{"compound": "BP", "space_group": "P63/mmc", "method": "rev-vdW-DF2", "density [g/cm³]": 2.180, "mean distance to the nearest neighbour [Å]": 1.853, "lattice constant a [Å]": 3.210, "lattice constant c [Å]": 7.131, "mean distance from the P site to its 3 nearest neighbours [Å]": 1.853, "experiment": "BP (cubic, F-43m): density = 2.9 g/cm³ (298 K)"}
{"compound": "ordered SrZr0.5Ti0.5O3", "space_group": "I4/m", "method": "DFT-PBEsol", "lowest optical phonon at the zone centre (negative if imaginary) [cm⁻¹]": -31.99, "mean electronic relative permittivity": 5.388, "long-wavelength refractive index (mean over directions)": 2.321, "birefringence (extraordinary less ordinary index)": 0.020}
{"compound": "ZnB4Sn", "space_group": "Pmmm", "system": "at 4 GPa", "method": "DFT-PBEsol", "density of states within about 0.2 eV of the Fermi level [states/eV per atom]": 0.197}
{"compound": "ordered Hf0.5Zr0.25Ti0.25O2", "space_group": "Pm", "method": "DFT-PBEsol", "calculated smallest direct gap [eV]": 3.056}
{"compound": "AgCu3Ni2Sn2", "space_group": "Amm2", "method": "MACE-MPA-0 (machine-learned potential)", "volume [Å³/atom]": 14.7}
{"compound": "CuScO2", "space_group": "P4/mmm", "method": "DFT-PBEsol", "density [g/cm³]": 5.670, "mean distance to the nearest neighbour [Å]": 2.028, "lattice constant a [Å]": 3.826, "lattice constant c [Å]": 2.811}
{"compound": "Y3InGa2N6", "space_group": "P3m1", "method": "AM05", "calculated smallest direct gap [eV]": 1.030}
{"compound": "TmCr2Rh2", "space_group": "Fddd", "method": "DFT-PBE", "volume [Å³/atom]": 17.8}
{"compound": "Be3ZnO4", "space_group": "Amm2", "method": "SevenNet-0 (machine-learned potential)", "remark": "without LO-TO splitting", "highest zone-center phonon [cm-1]": 865}
{"compound": "In2MnSnTe4", "space_group": "I-42m", "system": "biaxial ε_∥ = +1.6%, (001) plane", "method": "DFT (LDA)", "largest spin moment on one atom [μB]": 3.946}
{"compound": "MgCaAl4O8", "space_group": "F-43m", "method": "DFT-PBEsol", "calculated band gap [eV]": 4.43}
{"compound": "LaLuTa2O8", "space_group": "C2", "system": "-3.6% biaxial strain in (100), no Poisson relaxation", "method": "DFT-PBEsol", "calculated smallest direct gap [eV]": 3.958}